regular Si–Si bond with a single additional N atom, near the SiO2/Si-strained Si0.75Ge0.25(001) interface, distance from interface 1 into the Si0.75Ge0.25: 1.6 Å by HSE (remark: one site in one model; one charge is only metastable; the defect moves or rebonds away from this site; its rebonding leaves an atom further out short of a bond; this method missed its lab check) => trap energy ET − EV for the +1/0 transition, with respect to the Si0.75Ge0.25 valence band 0.98 eV